crystal & system & method & remark & result \\
\hline
solid Zn(hfac)2 & molecular crystal, space group C2/c, 4 formula units per primitive cell, an ordered model of a disordered crystal & rev-vdW-DF2 & this method missed its lab check on differences between like compounds; this functional's sublimation energies depend on the pseudopotentials & static sublimation energy without vibrational contributions 109.7 kJ/mol; enthalpy of sublimation at 298 K 104.0 kJ/mol; negative of the intermolecular lattice energy 116.4 kJ/mol; energy change upon gas-phase geometry optimization of a molecule extracted from the crystal -6.7 kJ/mol \\
solid Y(C9H19N2)(C5Me5)2 (C9H19N2 has SMILES CCC(=NC(C)C)[N-]C(C)C) & molecular crystal, space group P21/c, 4 formula units per primitive cell & r2SCAN-D4//rev-vdW-DF2 & the same calculation in rev-vdW-DF2 missed its lab check on differences between like compounds & static sublimation energy without vibrational contributions 130.4 kJ/mol; enthalpy of sublimation at 298 K, estimated as the static sublimation energy minus 2RT 125.4 kJ/mol; static sublimation energy (D4 dispersion term only) 92.3 kJ/mol \\
solid Pb(C9H10NS2)2 (C9H10NS2 has SMILES CN(Cc1ccccc1)C(=S)[S-]) & molecular crystal, space group P2/c, 2 formula units per primitive cell & r2SCAN+rVV10//rev-vdW-DF2 & the same calculation in rev-vdW-DF2 missed its lab check on differences between like compounds & static sublimation energy without vibrational contributions 216.8 kJ/mol; enthalpy of sublimation at 298 K, estimated as the static sublimation energy minus 2RT 211.8 kJ/mol \\
SiH4 in the solid state & molecular crystal, space group P212121, 4 formula units per primitive cell, hypothetical packing copied from the Ge analogue & rev-vdW-DF2 & this method missed its lab check on differences between like compounds; the crystal has an imaginary mode; this functional's sublimation energies depend on the pseudopotentials & static sublimation energy without vibrational contributions 21.0 kJ/mol; enthalpy of sublimation at 298 K 16.2 kJ/mol; negative of the intermolecular lattice energy 21.1 kJ/mol; energy change upon gas-phase geometry optimization of a molecule extracted from the crystal 0.0 kJ/mol \\
solid Sn(C5H10NO2)4 (C5H10NO2 has SMILES CCN(CC)C(=O)[O-]) & molecular crystal, space group C2/c, 2 formula units per primitive cell & r2SCAN-D4//rev-vdW-DF2 & the same calculation in rev-vdW-DF2 missed its lab check on differences between like compounds & static sublimation energy without vibrational contributions 191.1 kJ/mol; enthalpy of sublimation at 298 K, estimated as the static sublimation energy minus 2RT 186.1 kJ/mol; static sublimation energy (D4 dispersion term only) 109.9 kJ/mol \\
solid C12H27S3Sb (SMILES CC(C)(C)[S][Sb]([S]C(C)(C)C)[S]C(C)(C)C) & molecular crystal, space group P63, 2 formula units per primitive cell, an ordered model of a disordered crystal & PBE0-D4//rev-vdW-DF2 & the same calculation in rev-vdW-DF2 missed its lab check on differences between like compounds & static sublimation energy without vibrational contributions 114.4 kJ/mol; enthalpy of sublimation at 298 K, estimated as the static sublimation energy minus 2RT 109.5 kJ/mol; static sublimation energy (D4 dispersion term only) 121.9 kJ/mol \\
sublimation Cu2(C10H19N2)2(s) → Cu2(C10H19N2)2(g) (C10H19N2 has SMILES CC(C)(C)N=C1CCC(C)(C)[N-]1) & molecular crystal, space group P21/c, 2 formula units per primitive cell & PBE0-D4//rev-vdW-DF2 & the same calculation in rev-vdW-DF2 missed its lab check on differences between like compounds & static sublimation energy without vibrational contributions 135.1 kJ/mol; enthalpy of sublimation at 298 K 132.1 kJ/mol; static sublimation energy (D4 dispersion term only) 152.4 kJ/mol \\
Ru(C5H5)2 in the solid state & molecular crystal, space group Pnma, 4 formula units per primitive cell & PBE0-D4//rev-vdW-DF2 & the same calculation in rev-vdW-DF2 missed its lab check on differences between like compounds & static sublimation energy without vibrational contributions 82.0 kJ/mol; enthalpy of sublimation at 298 K 75.7 kJ/mol; static sublimation energy (D4 dispersion term only) 83.8 kJ/mol \\
solid Ga(iPr-amd)3 & molecular crystal, space group R3, 1 formula unit per primitive cell, hypothetical packing copied from the In analogue, an ordered model of a disordered crystal & rev-vdW-DF2 & this method missed its lab check on differences between like compounds; this functional's sublimation energies depend on the pseudopotentials & static sublimation energy without vibrational contributions 145.4 kJ/mol; enthalpy of sublimation at 298 K 142.0 kJ/mol; negative of the intermolecular lattice energy 151.0 kJ/mol; energy change upon gas-phase geometry optimization of a molecule extracted from the crystal -5.6 kJ/mol \\
sublimation 1/2 Ga2(C8H14BO)2(tBu)4(s) → GaBC16H32O(g) (C8H14BO has SMILES [O-]B1C2CCCC1CCC2) & molecular crystal, space group P1, 1 formula unit per primitive cell & r2SCAN-D4//rev-vdW-DF2 & the same calculation in rev-vdW-DF2 missed its lab check on differences between like compounds & static sublimation energy without vibrational contributions 166.7 kJ/mol; enthalpy of sublimation at 298 K, estimated as the static sublimation energy minus 2RT 161.8 kJ/mol \\
solid Ru(C12H21O)(C5Me5) (C12H21O has SMILES C=C(C=C([O-])C(C)(C)C)C(C)(C)C) & molecular crystal, space group P212121, 4 formula units per primitive cell & PBE0-D4//rev-vdW-DF2 & the same calculation in rev-vdW-DF2 missed its lab check on differences between like compounds & static sublimation energy without vibrational contributions 100.2 kJ/mol; enthalpy of sublimation at 298 K, estimated as the static sublimation energy minus 2RT 95.2 kJ/mol; static sublimation energy (D4 dispersion term only) 121.8 kJ/mol \\
Ga(C7H13N)(N3)H2 in the solid state (where C7H13N has the SMILES string C1CN2CCC1CC2) & molecular crystal, space group P21/c, 8 formula units per primitive cell, an ordered model of a disordered crystal & rev-vdW-DF2 & this method missed its lab check on differences between like compounds; this functional's sublimation energies depend on the pseudopotentials & static sublimation energy without vibrational contributions 112.0 kJ/mol; enthalpy of sublimation at 298 K, estimated as the static sublimation energy minus 2RT 107.1 kJ/mol; negative of the intermolecular lattice energy 119.4 kJ/mol; energy change upon gas-phase geometry optimization of a molecule extracted from the crystal -7.4 kJ/mol \\
sublimation Al2(C2H6NO)2(Et)4(s) → Al2(C2H6NO)2(Et)4(g) (C2H6NO has SMILES NCC[O-]) & molecular crystal, space group P21/c, 2 formula units per primitive cell & r2SCAN+rVV10//rev-vdW-DF2 & the same calculation in rev-vdW-DF2 missed its lab check on differences between like compounds & static sublimation energy without vibrational contributions 162.4 kJ/mol; enthalpy of sublimation at 298 K 157.8 kJ/mol \\
solid Zn4(C4H10NO)3(OMe)(Me)4 (C4H10NO has SMILES CCN([O-])CC) & molecular crystal, space group R3, 1 formula unit per primitive cell & r2SCAN+rVV10//rev-vdW-DF2 & the same calculation in rev-vdW-DF2 missed its lab check on differences between like compounds & static sublimation energy without vibrational contributions 149.1 kJ/mol; enthalpy of sublimation at 298 K 145.8 kJ/mol \\
sublimation Al2(C12H26N2O2)2(Me)2(s) → Al2(C12H26N2O2)2(Me)2(g) (C12H26N2O2 has SMILES CN(C)CCN(CC(C)(C)[O-])CC(C)(C)[O-]) & molecular crystal, space group P21/c, 2 formula units per primitive cell & r2SCAN-D4//rev-vdW-DF2 & the same calculation in rev-vdW-DF2 missed its lab check on differences between like compounds & static sublimation energy without vibrational contributions 159.7 kJ/mol; enthalpy of sublimation at 298 K, estimated as the static sublimation energy minus 2RT 154.7 kJ/mol; static sublimation energy (D4 dispersion term only) 107.1 kJ/mol \\
solid Al(acac)3 & molecular crystal, space group P21/c, 4 formula units per primitive cell & r2SCAN+rVV10//rev-vdW-DF2 & the same calculation in rev-vdW-DF2 missed its lab check on differences between like compounds & static sublimation energy without vibrational contributions 147.7 kJ/mol; enthalpy of sublimation at 298 K 142.6 kJ/mol \\